Calculations on Ag5CuSn6 (R-3, No. 148) with PBEsol yield a bulk modulus of 77 GPa. With r2SCAN+D3(BJ), we obtain for In2Lu6O5S7 (P1, No. 1) a calculated band gap of 2.7 eV. Calculations on the Hf2Te(1 0 0) surface (C2/m, No. 12) (d_slab = 22.6 Å) with rev-vdW-DF2 (remark: doubtful: it includes the strain energy of another functional's geometry) yield a surface energy of 1.0 J/m². With PBEsol, we obtain for RhTa (P4/nmm, No. 129) a bulk modulus of 236 GPa.